Calculated properties

NbTiS2 in #44 / DFT-PBEsol / density 5.76 g/cm³ / decomposition energy (negative if stable) -3 meV per atom / DOS(E_F) 0.51 per eV per atom
BaLa2WO7 in P21/c / hybrid DFT (HSE06) / computed bandgap 4.38 eV
Os3MoSi4 in #146 / DFT (r2SCAN) / density 11.97 g/cm³ / decomposition energy (negative if stable) 48 meV per atom / cohesive energy 6.43 eV per atom / DOS(E_F) 0.57 per eV per atom
GeAs3 in R-3m / DFT (r2SCAN) / volume per atom 24.5 Å^3/atom
Sn2Ge3SiO12 in #35 / DFT (r2SCAN) / bulk modulus B_0 242 GPa
Al4GaMo in #182 / DFT (r2SCAN) / bulk modulus B_0 129 GPa
Zn2CsSb2 (103) in #139 / DFT (r2SCAN) / electron work function 3.98 eV
Al4GaMg in #63 / optB86b-vdW / volume per atom 17.5 Å^3/atom
η-Hf3N2 / DFT (r2SCAN) / density 13.50 g/cm³ / decomposition energy (negative if stable) -28 meV per atom / cohesive energy 7.34 eV per atom / DOS(E_F) 0.25 per eV per atom
L12 GaFe3 / DFT (r2SCAN) / r²SCAN fraction of the positive part of CTE(300 K) compensated by modes with γ_i < 0 0.00 % / α_V/3 at room temperature (r2SCAN, full QHA) 13.6 10⁻⁶/K / r2SCAN estimate of the isochoric thermal pressure slope dP_th/dT at high T 6.55 MPa/K
AlBaGe (10-12) in #187 / DFT (r2SCAN) / γ_surf 0.80 J/m²
lutetium oxyhydride (LuHO) in #14 / DFT (r2SCAN) / volume per atom 12.8 Å^3/atom